Crystal, System, Method, Remark, Co-adsorption energy of both molecules before reaction (negative if bound) [eV]
(0001)-oriented β-Si3N4 capped with Cl and NH at respective areal densities of 6.0 and 6.0 per nm², "etch step (*N)2(*NH)SiCl + HF(g) + HF(g) → (*N)2SiClF + *NH2 + HF(g) (HF breaking the Si-N back bond (to *NH), with a second HF as the proton's relay), periodic slab with a lateral area of 1.50 nm²", r²SCAN+rVV10, not checked against measurements, -0.59
"Si(100)-(2×1), with one H on each dimer atom", "etch step (*Si)2(*SiH)SiH + H2O(g) + H2O(g) → (*Si)2SiH(OH) + *SiH2 + H2O(g) (H2O breaking the Si-Si dimer bond, with a second H2O as the proton's relay), 1.18 nm² cell", RPBE//r²SCAN+rVV10, not checked against measurements, 0.13